* β-Ga$_2$O$_3$(010) (clean surface), etch step CHF3(g) → CF2 (near the surface, with no covalent bond to it) + F (on 2 Ga) + H (on 1 O) (CHF3 breaking its C-F bond), 1.37 nm² supercell: HSE06-D3(BJ)//r²SCAN+rVV10 (remark: the surface is metastable, as it has a lower form) calculated band gap of the thin slab before the reaction step, including surface states 3.06 eV, highest occupied level of the slab relative to the vacuum level before reaction -7.21 eV, slab LUMO energy vs. vacuum before the reaction step -4.16 eV, calculated thin-slab energy gap with the products still on the surface, taking surface states into account 3.04 eV
* reaction Ru(chd)(CO)3* → Ru(CO)3* + chd* on Ru(10-15) precovered with 5.9 NH per nm², 1.69 nm² cell, chd: 1,3-cyclohexadiene: harmonic transition-state theory on rev-vdW-DF2 (remark: this method missed its lab check on clean surfaces' barriers; the layer rearranges into a higher form than its reference, and a lower one may exist; an adsorbed state may be short-lived; the search may have missed a lower arrangement of the layer; DFT didn't follow the whole path; may be too fast, as any rise to the separated fragments isn't counted) log10 of the forward rate coefficient in s⁻¹ at 200 °C -1.5, log10 of the forward rate coefficient in s⁻¹ at 300 °C 1.0, log10 of the forward rate coefficient in s⁻¹ at 400 °C 2.8
* MgZn$_3$Se$_4$ [#215], Ni$_{\mathrm{i}}$ defect, ordered alloy: HSE06 hybrid DFT (remark: a lower state may be missing; less sure for a partly filled d or f shell; a charge may not be stable; the host's gap may be too narrow; this method missed its lab check) (2+/1+) CTL above the VBM 0.30 eV, (2+/1+) CTL below the CBM 2.34 eV
* rhenium [#194], suspended (10$\bar{1}$0)-oriented film, 3.11 nm in thickness,, conduction along [0001] at 300 K, 26 layers of atoms, each face ending in Re and cut 0.80 Å above the layer beneath: PBEsol + non-self-consistent spin-orbit coupling on rescaled r²SCAN geometries (remark: not checked against measurements) Sharvin conductance per unit width 31.9 G₀/nm, ballistic conductance per unit area 0.800 ×10¹⁵ S/m², ballistic conductance per unit area relative to bulk 0.804, fraction of bulk conductivity at the same constant scattering time 0.548
* aqueous first transition state of Si-C bond cleavage by anionic OH⁻ in Si(CH$_3$)(OH)$_2$-CH$_3$, an OSG low-k cluster model, 3 further explicit waters, etchant at 1 mol/L, associative path; at this point: Si-O forms: ωB97M-V/SMD//B3LYP-D4 Si-C Wiberg bond order (bond to the leaving group) 0.79, IAO charge on the central Si atom 1.69 e, leaving-carbon IAO charge -0.92 e, WBI of the forming Si–O bond 0.19
* 4H-silicon carbide, V$_{\mathrm{Si}}$-F$_{\mathrm{i}}$ associate, hexagonal Si site, spin moment 1 μB in charge state 0 and 2 μB in charge state -1: DD-r²SCAN (remark: the spin is unsure; may be a broken-symmetry spin state; such values missed their lab check) vertical emission energy for radiative capture of an electron by the defect in charge state 0 1.14 eV, vertical photoionization energy for electron emission from charge state -1 1.85 eV, vertical emission energy for radiative capture of a hole by the defect in charge state -1 1.65 eV, vertical photoionisation energy for hole release from charge state 0 2.37 eV
* dissociation of adsorbed CH$_3$CH$_2$I into adsorbed C$_2$H$_5$ and I on Br-precovered Mo(110) (5.3 Br atoms per nm²), 1.12 nm² surface supercell: harmonic transition-state theory on optB88-vdW//rev-vdW-DF2 (remark: the same calculation in rev-vdW-DF2 missed its lab check on clean surfaces' barriers; the layer rearranges into a higher form than its reference, and a lower one may exist; any barrier to entering the layer is left out) log10 of the reactive sticking coefficient at 300 °C, neglecting site blocking by the layer 0.0
* an O vacancy near the interface of SiO2 on the polar faces of Al0.25Ga0.75N, 5.9 Å into the amorphous SiO2 from interface 1, the metal face, (0001), of Al0.25Ga0.75N against SiO2, total charge +1, reaction: among the atoms of Si-H-Si, a step that breaks O-Si and Si-H and forms Ga-O and O-H: r2SCAN meta-GGA (remark: one path at one site in one model; a more direct path may be much lower; may include a change elsewhere in the stack; not checked against measurements) ΔE‡ (forward) 3.73 eV, reverse reaction barrier 0.51 eV